DFT results

pristine W(110), surface W atom (bonded to H and 10 W; level with the adsorbate-free surface's top heavy atom; one of 2 alike) beside the adsorbed product of the step EtSH → SEt* + H* (EtSH dissociates at a bond to H), 0.88 nm⁻² coverage
functional: r2SCAN on r2SCAN+rVV10 geometries
remark: the product may have lower forms
ground-state Bader charge of W: 0.11 e
Bader atomic charge q(W) in the core-hole final state, hole charge counted: -0.48 e
spread of initial-state W 4f7/2 binding-energy shifts over like sites (maximum minus minimum): 0.08 eV